- pseudobrookite-type aluminum titanate: PBE0-1/3 calculated largest energy gap near the Fermi level 6.518 eV, calculated HOMO-LUMO energy gap ΔE_HL 6.518 eV
- hafnium titanium germanide (HfTi2Ge2) [No. 127]: r²SCAN+SOC electronic DOS in a window of about ±0.2 eV centered on the Fermi energy 0.709 states/eV per atom